r²SCAN+rVV10 gives a C atom (bonded to 2 H, C and Al; one of 2 alike) of intact adsorbed AlEt3 on surface-fluorinated (-111)-oriented monoclinic HfO2 (fluorine areal density 18.3 nm⁻²) (surface coverage 0.76 nm⁻²) (remark: the surface is metastable, as it has a lower form; partly dissociated, with a bond stretched by over 18%; a bond of the surface opens) a shortest bond length C-H of 1.09 Å, a longest bond length C-H of 1.10 Å, a bond length C-C of 1.54 Å, a bond length C-Al of 1.94 Å and a height above the adsorbate-free surface's top heavy atom of 1.9 Å. r²SCAN+rVV10 gives a C atom (bonded to 3 H and N; one of 4 alike) of intact adsorbed SiMe2(NMe2)2 on bare Cu(100) (coverage 0.99 per nm²) a shortest bond length C-H of 1.09 Å, a longest bond length C-H of 1.10 Å, a bond length C-N of 1.48 Å and a height above the adsorbate-free surface's top heavy atom of 2.8 Å. r²SCAN+rVV10 predicts that a C atom (in C2H7GaNO; bonded to 3 H and N; one of 2 alike) of the adsorbed product of the step O-Ga(NMe2)2* + H2O → O-Ga(NMe2)(OH)* + HNMe2 (earlier: Ga(NMe2)3 monomer binds at O-H and loses NMe2 as HNMe2) on (0001) face of wurtzite-structure ZnO after hydroxylation, carrying 5.6 OH bridges per nm² (surface coverage 0.92 nm⁻²) (remark: the slab has an unscreened polarization field; the product may have lower forms) has a shortest bond length C-H of 1.09 Å, a longest bond length C-H of 1.10 Å, a bond length C-N of 1.47 Å and a height above the adsorbate-free surface's top heavy atom of 1.4 Å. r²SCAN+rVV10 gives a C atom (bonded to 3 H and C; one of 6 alike) of intact adsorbed SiH2(NHtBu)2 on clean Mo(110) (surface coverage 0.65 nm⁻²) (remark: at best metastable, as a reacted form is lower) a shortest bond length C-H of 1.09 Å, a longest bond length C-H of 1.11 Å, a bond length C-C of 1.52 Å and a height above the adsorbate-free surface's top heavy atom of 3.2 Å.